HSE06-D3(BJ)//r2SCAN+rVV10 run on amorphous HfO2 with 6.7 OH per nm², iodoethane adsorbed, 1.19 nm² cell (remark: not checked against measurements; one patch of a glass that a learned potential made) finished: ΔE_ads for the molecularly adsorbed state (negative = stable) = -1.02 eV
r2SCAN+rVV10 run on amorphous SiO2 with 4.1×10¹⁴ OH/cm², trimethylaluminium adsorbed, simulation cell cross-section 1.45 nm² (remark: not checked against measurements; one patch of a glass that a learned potential made; the slab has a lower form) finished: ΔE_ads for the molecularly adsorbed state (negative = stable) = -1.15 eV
rev-vdW-DF2//r2SCAN+rVV10 run on bare ruthenium(10-10), HfCl4 adsorbed, simulation cell cross-section 0.92 nm² (remark: this method missed its lab check on desorption; its electronic state is in doubt; r2SCAN+rVV10's magnetism here may be an artefact) finished: ΔE_ads for the molecularly adsorbed state (negative = stable) = -3.94 eV
ωB97M-V//r2SCAN+rVV10 run on a-Si3N4 slab terminated by NH2 (4.3 nm⁻²) and NH (4.3 nm⁻²), Mo(CO)6 adsorbed on a full inhibitor layer of butylamine (bound by BuNH2 → C4H11N*; 1.7 per nm²), simulation cell cross-section 1.16 nm² (remark: not checked against measurements; one patch of a glass that a learned potential made; the slab has a lower form) finished: ΔE_ads for the molecularly adsorbed state (negative = stable) = -0.66 eV
r2SCAN+rVV10 run on amorphous Al2O3 with 7.2 OH per nm², carrying the product of O-H* + MoOCl4 → O-MoOCl3* + HCl, H2 adsorbed, 1.11 nm² cell (remark: not checked against measurements; one patch of a glass that a learned potential made; the slab has a lower form) finished: ΔE_ads for the molecularly adsorbed state (negative = stable) = -0.13 eV
RPBE//r2SCAN+rVV10 run on bare Cu(111), H2O adsorbed on a full inhibitor layer of pivalic acid (bound by tBuCOOH → C5H9O2* + ½ H2; 3.4 per nm²), 1.48 nm² cell (remark: r2SCAN+rVV10 missed its lab check on layers' densities and losses) finished: ΔE_ads for the molecularly adsorbed state (negative = stable) = -0.21 eV
optB88-vdW//r2SCAN+rVV10 run on bare tungsten(110), HfCl4 adsorbed on a full inhibitor layer of methanesulfonic acid (bound by MeSO3H → CH3SO3* + ½ H2; 6.1 per nm²), less one molecule per cell,, simulation cell cross-section 1.48 nm² (remark: not checked against measurements) finished: ΔE_ads for the molecularly adsorbed state (negative = stable) = -1.30 eV
optB88-vdW//r2SCAN+rVV10 run on bare TiN(100), tricarbonyl(2,3-dimethylbutadiene)ruthenium adsorbed on a full inhibitor layer of acetic acid (bound by AcOH → C2H3O2* + ½ H2; 5.6 per nm²), 1.78 nm² cell (remark: not checked against measurements; its electronic state is in doubt) finished: ΔE_ads for the molecularly adsorbed state (negative = stable) = -0.55 eV
HSE06-D3(BJ)//r2SCAN+rVV10 run on Cu2O(100) with 5.6×10¹⁴ cm⁻² bridging OH (copper native oxide model), tricarbonyl(trimethylenemethane)ruthenium adsorbed on a full inhibitor layer of butanethiol (bound by BuSH + OH* → C4H9S* + H2O; 5.6 per nm²), simulation cell cross-section 1.43 nm² (remark: not checked against measurements) finished: ΔE_ads for the molecularly adsorbed state (negative = stable) = -0.37 eV
optB88-vdW//r2SCAN+rVV10 run on bare (001) face of TiSi2 in the C54 structure (Strukturbericht notation), MoO2Cl2 adsorbed on a full inhibitor layer of 3-hexyne (bound by hexyne → C6H9* + H*; 2.6 per nm²), simulation cell cross-section 1.57 nm² (remark: not checked against measurements; the slab has a lower form) finished: ΔE_ads for the molecularly adsorbed state (negative = stable) = -2.95 eV
optB88-vdW//r2SCAN+rVV10 run on hydroxylated monoclinic ZrO2(-111) with 4.5 bridging OH nm⁻², MoO2Cl2 adsorbed, simulation cell cross-section 1.33 nm² (remark: not checked against measurements; includes a rearrangement of the surface) finished: ΔE_ads for the molecularly adsorbed state (negative = stable) = -2.38 eV
HSE06-D3(BJ)//r2SCAN+rVV10 run on amorphous TiO2 with 4.1×10¹⁴ OH/cm², HfCl4 adsorbed on a full inhibitor layer of butylphosphonic acid (bound by BuPO3H2 + OH* → PC4H10O3* + H2O; 3.4 per nm²), less one molecule per cell,, simulation cell cross-section 1.46 nm² (remark: not checked against measurements; a better pose may have been missed; one patch of a glass that a learned potential made; the reference layer relaxed to a lower form) finished: ΔE_ads for the molecularly adsorbed state (negative = stable) = -1.44 eV